AlK₃S₃ (C2/m); HSE; calculated electronic band gap 3.96 eV
InPbO₂Cl (I4mm); rev-vdW-DF2; atomic volume 18.5 Å3/atom
Nb₈ZrLa (P4/nmm); GGA-PBE; atomic volume 20.3 Å3/atom
YSbTe (I4/mmm), face: (0 0 1); r²SCAN+rVV10; proportion of the equilibrium crystal habit covered by {001} faces 32 %
BiTlCl₆ (C2/m); optB88-vdW; magnetic moment per atom 0.00 Bohr magnetons per atom
RuYGe (Pnma); r²SCAN; atomic volume 18.6 Å3/atom
defect chalcopyrite Al₂CdS₄ (I4̄); GGA-PBEsol; formation energy -0.97 eV atom⁻¹
AlAsO₄ with the CAN topology at 310 K and 1 bar, pure CF₄; the DFT code (rVV10); activation barrier for intracrystalline diffusion 0.220 RT; log₁₀[KH/(mmol g⁻¹ bar⁻¹)] 2.41